Crystal & Space group & System & Theory & Result \\
\hline
MgTcC$_2$ & No. 194 & - & r2SCAN & D$_{calc}$ 5.86 g/cc; cohesive energy per atom 5.48 eV/atom; total DOS at the Fermi energy 0.532 per eV per atom \\
Cs$_2$WO$_2$F$_4$ & No. 15 & - & r2SCAN & incompressibility 25 GPa \\
ZnInGeN$_3$ & No. 20 & - & r2SCAN+rVV10 & shear modulus μ 80 GPa; Young modulus 207 GPa \\
BaAl$_2$Ge$_2$ & No. 139 & (105) facet & r2SCAN & vacuum work function 3.2 eV \\
Sr$_2$LaCu$_3$O$_6$ & No. 63 & double counting: fixed, bands: r2scan, kelvin: 600 & r2SCAN+DMFT at 600 K with a fixed double counting & relative change in resistivity for a tenfold reduction in the assumed scattering rate 48 % \\
Ru$_3$Ir & No. 194 & - & time-dependent r2SCAN & energy of the dominant peak in the electron energy-loss spectrum from time-dependent DFT 31.6 eV \\
Ni$_3$BeZn$_2$ & No. 164 & - & r2SCAN & ΔE$_f$ -0.2 eV/atom \\
LiMgAl$_6$ & No. 225 & - & PBEsol & volume 17 Å3/atom \\
Pb2GeTa4O13 & P1 & - & G0W0 with spin-orbit coupling & calculated band gap 4.0 eV \\
Co$_5$Si$_9$P & No. 160 & - & r2SCAN & D$_{calc}$ 5.14 g/cc; E$_{hull}$ (compound itself excluded from the hull) 22 meV/atom; cohesive energy per atom 4.99 eV/atom; total DOS at the Fermi energy 0.28 per eV per atom \\
Li$_3$TaTe$_4$ & No. 215 & - & r2SCAN & shear modulus μ 4 GPa; Young modulus 11 GPa \\
rutile-type zirconium dioxide & No. 136 & - & r2SCAN & calculated Kane energy at the minimum direct band gap 0.00 eV \\